| Crystal | Space group | Case | Functional | Result |
|---|---|---|---|---|
| Cd4SSeTe2 | R-3m | at 1.5 GPa | rev-vdW-DF2 | DOS near EF (about ±0.2 eV) 0.308 states/eV per atom |
| BaLaAu2Sn2 | P-3m1 | - | HSE06 | DOS near EF (about ±0.2 eV) 0.333 states/eV per atom |
| CaCuSn | P4/nmm | - | r2SCAN | DOS near EF (about ±0.2 eV) 0.492 states/eV per atom; free-carrier plasma energy averaged over all directions 4.342 eV; unscreened plasma energy in the basal plane 5.104 eV; Drude plasma energy ħω_p along the c axis 2.113 eV; orientation-averaged ρλ product 16.36 10⁻¹⁶ Ω m²; basal-plane ρλ 11.94 10⁻¹⁶ Ω m² |
| TaNiGe | P-62m | - | HSE06 | DOS near EF (about ±0.2 eV) 0.410 states/eV per atom |
| W6IrNi | Pm-3 | same cell size and shape as Nb6IrNi | LDA | DOS near EF (about ±0.2 eV) 1.261 states/eV per atom |
| MoP2 (molybdenum diphosphide) | Cmc21 | ε_biax = +2% in the (100) plane | HSE06 | DOS near EF (about ±0.2 eV) 0.104 states/eV per atom; E(ε) − E(0) 15.26 meV per atom; avg. in-plane stress (+ = tension) 8.341 GPa |
| ordered CdPbP1.5Sb0.5 | C2 | - | TASK | DOS near EF (about ±0.2 eV) 0.016 states/eV per atom |
| VP2 | C2/m | -1.6% uniaxial strain along [001] | PBEsol | DOS near EF (about ±0.2 eV) 0.147 states/eV per atom; E(ε) − E(0) 3.532 meV per atom; uniaxial stress (tension positive) -5.446 GPa |
| Sc2ZnAl | Pmma | - | LDA | DOS near EF (about ±0.2 eV) 0.714 states/eV per atom |
| ZnAu3 | Pm-3m | - | r2SCAN | DOS near EF (about ±0.2 eV) 0.299 states/eV per atom; Fermi-surface average of vF 11.40 10⁵ m/s |
| AuCuCoSn | P3m1 | at p = 5 GPa | HSEsol | DOS near EF (about ±0.2 eV) 0.270 states/eV per atom; Fermi-surface average of vF 6.528 10⁵ m/s |
| FeNi7 | Fm-3m | on the lattice of FePd7 | BEEF-vdW | DOS near EF (about ±0.2 eV) 1.736 states/eV per atom; degree of spin polarisation around EF -81.70 %; largest atomic spin magnetic moment 3.206 Bohr magnetons |
| InHgBi2P2 | Pm | same cell size and shape as InHgBi2As2 | HSE12 | DOS near EF (about ±0.2 eV) 0.336 states/eV per atom |
| HfTi2Mo | Immm | - | r2SCAN | DOS near EF (about ±0.2 eV) 1.048 states/eV per atom; Fermi-surface average of vF 3.059 10⁵ m/s |
| Lu2Ni2Al | Immm | - | optB88-vdW | DOS near EF (about ±0.2 eV) 0.661 states/eV per atom |
| ordered Sr0.5Ca0.5PtGa | P-3m1 | - | LDA (VWN) | DOS near EF (about ±0.2 eV) 0.578 states/eV per atom |
| SrZrAg2Zn2 | P-3m1 | - | HSE06 | DOS near EF (about ±0.2 eV) 0.583 states/eV per atom |
| Mo2Al | I4/mmm | - | HSE06 | DOS near EF (about ±0.2 eV) 0.619 states/eV per atom; Fermi-surface average of vF 4.511 10⁵ m/s |
| CaAu2Si2 | I4/mmm | - | r²SCAN+SOC | DOS near EF (about ±0.2 eV) 0.262 states/eV per atom |
| Hf2ZrVN4 | P3m1 | - | HSE06 | DOS near EF (about ±0.2 eV) 0.330 states/eV per atom |
| Au3CuAg2 | C2/m | +3% uniaxial strain along [010] | r²SCAN+SOC | DOS near EF (about ±0.2 eV) 0.268 states/eV per atom |
| SrRuIrAs2 | I-4m2 | on the lattice of BaRuIrAs2 | LDA | DOS near EF (about ±0.2 eV) 0.404 states/eV per atom |
| CrMo4 | R-3m | - | WC | DOS near EF (about ±0.2 eV) 0.692 states/eV per atom |
| Rh2PtNiAl4 | R-3m | [1-100]–[0001] shear strain: +3% | LDA | DOS near EF (about ±0.2 eV) 0.542 states/eV per atom |